Calculated properties

r²SCAN+U run on MnO2 (manganese dioxide) (space group P-31m, trigonal) finished: ρ = 5.32 g/cm³, decomposition energy (negative if stable) = 72 meV atom⁻¹; vs expt.: MnO2 (phase not stated): density 5 g/cm³ (298 K)
HSE06 hybrid DFT run on CoMnSe2 (space group R3m, rhombohedral) finished: theoretical E_gap = 2.45 eV
r2SCAN meta-GGA run on BFe2Ir4Mn2 (space group P4/mmm, tetragonal) finished: ρ = 14.15 g/cm³, decomposition energy (negative if stable) = 153 meV atom⁻¹, E_coh = 5.79 eV/atom, density of states at the Fermi level = 0.42 per eV per atom
HSE06 hybrid DFT run on RbNaCu2O4 (space group Pmmn) finished: theoretical E_gap = 2.77 eV
DFT (PBE) run on BeFe3Si2Ti3 (space group P-62m, hexagonal) finished: largest local moment = 0.75 Bohr magnetons, net magnetization = 0.02 T, absolute value of the spin polarization at EF = 10 %, energy of the lowest non-ferromagnetic order relative to the ferromagnetic state = -8 meV per magnetic atom
r²SCAN+rVV10 run on K3AsS3 (space group P213) finished: ρ = 2.39 g/cm³, decomposition energy (negative if stable) = -61 meV atom⁻¹, E_coh = 3.28 eV/atom
r²SCAN+rVV10 run on Li2NaP (space group Fm-3m, cubic) finished: atomic volume = 14.9 Å³ per atom
r²SCAN+rVV10 run on NaO6RbSb2 (space group C2/m, monoclinic) finished: modulus of rigidity = 24.5 GPa, E = 63.9 GPa
r²SCAN+rVV10 run on Tl2CuPdCl6 (space group P21/m) (remark: the magnetic order is undecided) finished: total magnetic moment per atom = 0.10 μB/atom
r²SCAN+rVV10 run on MnCuAs (space group Pnma) finished: total magnetic moment per atom = 0.00 μB/atom
DFT (PBE) run on Ga2Pt4RhSi (space group Pbam, orthorhombic) finished: bulk modulus = 176 GPa
PBEsol+DMFT at 600 K with U = 5.6 eV and a fixed double counting run on F5O2Ti3 (space group Immm, orthorhombic), u: 5.6, double counting: fixed, kelvin: 600 finished: spectral weight on magnetic ions normalised to the total at the poorer edge of the DMFT energy gap, assigned 0 if there is no gap or a broad band sets it = 0.0 %
r2SCAN meta-GGA run on MnO6Sr2Ti (space group Fm-3m, cubic) finished: ρ = 5.46 g/cm³, decomposition energy (negative if stable) = -7 meV atom⁻¹, E_coh = 5.90 eV/atom
DFT (PBE) run on IrPS (space group Pmn2_1, orthorhombic) finished: theoretical E_gap = 1.19 eV
DFT (PBE) run on Hf5Os3 (space group P6_3/mcm, hexagonal) finished: ρ = 15.98 g/cm³, E_coh = 7.56 eV/atom, density of states at the Fermi level = 0.67 per eV per atom
r²SCAN+D3 run on F7OSbSe (space group P1, triclinic) finished: formation energy from the elements = -2.07 eV/atom